Calculated properties

formula & symmetry & functional & average volume per atom [Å^3/atom] \\
\hline
ordered Al$_{0.5}$In$_{0.5}$N & R3m & DFT (PBEsol) & 12.9 \\